DFT results

Crystal	Symmetry	Case	Theory	Remark	Result	expt.
HfZrO4 (HZO)	Pc, monoclinic	Pt-for-Hf substitution (PtHf), spin magnetic moments of 1 and 0 μB in charge states -1 and -2, respectively, metastable in charge state -2	r²SCAN	this method missed its lab check	transition level ε(-1/-2) measured from the VBM 2.33 eV; transition level ε(-1/-2) measured down from the CBM 2.14 eV	-
wurtzite aluminum nitride	-	Be–vacancy complex (BeAl–VAl), spin magnetic moments of 1 and 0 μB in charge states +1 and 0, respectively, metastable in charge state +1	r²SCAN	the same atoms are lower as another defect; may be a broken-symmetry spin state; the spin is unsure; this method missed its lab check	transition level ε(+1/0) measured from the VBM 0.07 eV; transition level ε(+1/0) measured down from the CBM 4.84 eV	-
ferroelectric LiNbO3	R3c	interstitial Ni	DD-RSH-CAM	a lower state may be missing; less sure for a partly filled d or f shell; this method missed its lab check	transition level ε(+2/+1) measured from the VBM 5.03 eV; transition level ε(+2/+1) measured down from the CBM 1.26 eV	-
alpha-gallium(III) oxide	-	Si-for-Ga substitution (SiGa)	r2SCAN with HSE06 band edges + a hydrogenic model with r2SCAN's band mass	the host's gap may be too narrow; this method missed its lab check	transition level ε(+1/0) measured from the VBM 4.62 eV; transition level ε(+1/0) measured down from the CBM 0.02 eV	Ga2O3 (β, C2/m): defect level below the conduction band = 28 meV (for Si, shallow donor, neutral state of negative-U donor; Si assignment proposed, EPR temperature dependence), defect level below the conduction band = 28.5 meV (single crystal, for Si, donor, donor density 1.43e17 cm-3, CZ bulk, temperature-dependent Hall effect)